Calculated properties

one Al adatom on freestanding perfect 1H-WSe2 monolayer with the in-plane lattice expanded by 2% biaxially was studied in RPBE on r2SCAN+rVV10 geometries (remark: the same calculation in r2SCAN+rVV10 missed its lab check), where its E_b at the lowest-energy site, relative to the free atom (positive = bound) equals 0.64 eV. Within r2SCAN on HSE06 geometries, Ti on In's site next to a vacancy of In in bixbyite In2O3 [Ia-3] (charge -1, spin 1/2, on the In site with 6 O at a mean 2.18 Å and the In site with 6 O at a mean 2.19 Å, about C1 symmetry, nucleus: In with 6 O at 2.10 to 2.27 Å, 2.27 Å from the atom with the most spin) (remark: this charge is never the stable one; the isotropic part lacks core polarization) is found to have a ¹¹⁵In isotropic hyperfine constant of -122 MHz and a ¹¹⁵In anisotropic HF coupling A_aniso (A∥ = A_iso + 2A_aniso) of -1.53 MHz. HfCl4 adsorbed on a full inhibitor layer of trimethoxy(propyl)silane (bound by Si(nPr)(OMe)3 + H* → SiC5H13O2* + CH4O; 2.5 per nm²) on amorphous HfO2 with 6.7×10¹⁴ OH/cm² (1.19 nm² supercell) was studied in HSE06-D3(BJ)//r2SCAN+rVV10 (remark: not checked against measurements; includes a rearrangement of the surface; it binds more strongly between the inhibitors; one patch of a glass that a learned potential made), where its adsorption energy of the intact molecule, negative when bound equals -1.10 eV. The reaction [C4H7O2]* + Hf(NMe2)4 → NMe2* + [C4H7O2]Hf(NMe2)3 (Hf(NMe2)4 = tetrakis(dimethylamido)hafnium) at a full inhibitor layer of butanoic acid (bound by nPrCOOH + OH* → C4H7O2* + H2O; 3.4 per nm²) on amorphous SiO2 with 4.1×10¹⁴ OH/cm² (1.45 nm² surface unit cell, gas-phase pressure of 10 Pa) was studied in transition-state theory on rev-vdW-DF2//r2SCAN+rVV10 (remark: not checked against measurements; an unconfirmed saddle; one patch of a glass that a learned potential made; the separated products may be too high; the slab has a lower form; with estimated vibrations), where its log₁₀ of the net reaction rate per surface site (s⁻¹) at 150 °C, side reactions ignored equals -16.4, its log₁₀ of the net reaction rate per surface site (s⁻¹) at 250 °C, side reactions ignored equals -14.3 and its log₁₀ of the net reaction rate per surface site (s⁻¹) at 350 °C, side reactions ignored equals -12.8. Within DFT (r2SCAN), the CsCl-type NiAl Σ3 (111)[1-10] symmetric tilt boundary with P replacing Al (areal solute density 3.52 atoms/nm²) is found to have a shortest P–Ni interatomic distance of 2.26 Å, a QTAIM (Bader) atomic charge of the P solute of -0.55 e and a GB expansion along the plane normal, referenced to the clean GB of 0.03 Å. Mn migration by the vacancy mechanism in Mo2N [I41/amd] (on Mo's site, paired with a vacancy of Mo, rich limits set by the pure elements or spontaneous vacancies, ignoring other compounds) was studied in PBEsol on r2SCAN geometries (remark: the same calculation in r2SCAN missed its lab check; the host's order may not be its lowest; the perfect host can distort, which makes this less sure; may not be converged with the cell's size; a lower path may be missing; diffusion in real samples may be far faster), where its diffusion activation energy at the equilibrium vacancy concentration under Mo-rich conditions equals 3.00 eV and its diffusion activation energy at the equilibrium vacancy concentration under N-rich conditions equals 2.70 eV. A Si atom (bonded to 4 O at 1.56 to 1.69 Å; 4.6 Å into the amorphous Al2SiO5 from the interface at the N face (000-1) of GaN) in a stack of Al2SiO5/GaN(0001) stack was studied in r2SCAN ΔSCF on HSE06 geometries (remark: atoms' shifts narrowly missed their lab check; one small model of the interface; the frozen core made Si's shifts 12% too large in test molecules), where its Si 2p BE shift (reference: mean peak position inside the amorphous Al2SiO5 film) equals 0.10 eV. The reaction O-H* + Hf(NMe2)4 → O-Hf(NMe2)3* + HNMe2 (Hf(NMe2)4 = tetrakis(dimethylamido)hafnium) at a full inhibitor layer of ethanol (bound by EtOH + OH* → C2H5O* + H2O; 5.4 per nm²) on amorphous Al2O3 with 7.2 OH per nm² (1.11 nm² cell, gas at 10 Pa) was studied in transition-state theory on optB88-vdW//r2SCAN+rVV10 (remark: not checked against measurements; a surface atom is drawn up, over an unknown barrier; from a constrained structure, not a true saddle; one patch of a glass that a learned potential made; the slab has a lower form; the top may be a constrained point on the way into the layer; with estimated vibrations), where its log₁₀ of the net reaction rate per surface site (s⁻¹) at 150 °C, side reactions ignored equals -9.7, its log₁₀ of the net reaction rate per surface site (s⁻¹) at 250 °C, side reactions ignored equals -8.9 and its log₁₀ of the net reaction rate per surface site (s⁻¹) at 350 °C, side reactions ignored equals -8.3.